Compound; System; Theory; Remark; Segregation energy from the film's middle (negative if favorable) [eV per La]
vacuum-separated HfO2 (001) slab containing 6 cation layers and constructed from the monoclinic structure (space group P21/c); 2×1 cell, bare, doped with 2 La for Hf and 1 O vacancy per 53 Å² cell, dopants in the outermost cation layer; one-shot HSE06 on r²SCAN+rVV10 orbitals and geometries; "the same calculation in r2SCAN+rVV10 missed its lab check; includes a lasting rearrangement of the host; the doped film is only metastable with the dopants in the middle"; -1.835